Q: What does r2SCAN give for an O atom (bonded to 1 In, 1 Ga and 2 Zn; 2.70 Å from the defect) at an O vacancy (charge +2; the missing O was bonded to 2 In, 1 Ga and 1 Zn; nearest metals Ga at 2.2 Å, Zn at 2.4 Å, In at 2.4 Å, In at 3.0 Å and Zn at 3.4 Å) in amorphous InGaZnO4 (remark: such values missed their lab check; a learned potential made the glass; the sign means little, as η is near 1)?
A: The ¹⁷O C_Q is -3.13 MHz and the quadrupole asymmetry parameter η is 0.96.

Task: estimate the HSE06 on r²SCAN geometries result for Ni interstitial at the C-core 90° basal Shockley partial dislocation in SiC (silicon carbide) (P6_3mc, #186) (4H polytype, Burgers vector 1/3⟨1-100⟩, line along ⟨11-20⟩, glide plane (0001), core structure: glide set, with the double-period reconstruction, one defect per 12.3 Å of line) (remark: the same calculation in r2SCAN missed its lab check in Si).
Answer: dislocation binding energy of the defect with charge 0, positive if attractive 2.34 eV and dislocation binding energy of the defect with charge +1, positive if attractive 2.65 eV